First-principles data

[PBEsol] orthorhombic LaSO (#64): lowest q = 0 optical phonon frequency ν_opt (minus sign if imaginary) = 59.46 cm-1
[PET-MAD-S 1.6 (machine-learned potential)] OsPb (P213): K0 = 132 GPa
[PET-MAD-S 1.6 (machine-learned potential)] zircon-type ZrSiO4, -4.5% uniaxial strain along [110], other dimensions held: energy difference ΔE with respect to the unstrained lattice = 21.15 meV per atom, uniaxial stress (+ tensile, − compressive) = -14.34 GPa
[PBEsol] rhombohedral LaYAl2O6 (lanthanum yttrium aluminum oxide) (#155), -1.2% biaxial strain in the (0001) plane: directionally averaged hole effective mass (harmonic mean) = 1.642 m₀, energy difference ΔE with respect to the unstrained lattice = 4.769 meV per atom, mean in-plane normal stress in the tension-positive convention = -5.846 GPa
[PBEsol] rhombohedral HfTa4W2C7 (hafnium tantalum tungsten carbide) (#160), +1.5% biaxial strain in the (0001) plane: N(E) within ~0.4 eV of EF = 0.345 states/eV per atom, energy difference ΔE with respect to the unstrained lattice = 8.674 meV per atom, mean in-plane normal stress in the tension-positive convention = 8.629 GPa
[PBEsol] PbBi2ZrO6 (I-42m): E_form = -1.49 eV atom⁻¹
[PBE] MnPtSe2 (P-3m1): volume per atom = 18.7 Å³/atom
[MACE-MPA-0 (machine-learned potential)] rhombohedral LaAl3O6 (lanthanum aluminum oxide) (#146): elastic tensor component C44 = 71.80 GPa, Poisson's ratio (Hill) = 0.283, polycrystalline longitudinal sound velocity = 7.871 km/s, isotropic aggregate VS = 4.330 km/s, Debye temperature from elastic constants = 660.3 K